DFT results

When an O vacancy decorated with 2 Cl near the interface of amorphous SiO2 on amorphous InGaZnO4 (model no. 2) (at a depth of 1.2 Å in amorphous InGaZnO4 from interface 1) is calculated with r²SCAN (remark: one site in one model; includes a wider rearrangement of the stack; the same calculation in HSE06 missed its lab check), the transition level above valence band of amorphous InGaZnO4 (+2/0) is 0.44 eV.

We ran r²SCAN on V_O defect in the interface region of a-Al2O3 on a-InGaZnO4 (at a depth of 0.2 Å in amorphous InGaZnO4 from interface 1) (remark: one site in one model; a metastable level in HSE06; the glass itself may hold the carrier; the same calculation in HSE06 missed its lab check) and found that its transition level above valence band of amorphous InGaZnO4 (+1/0) is 1.24 eV.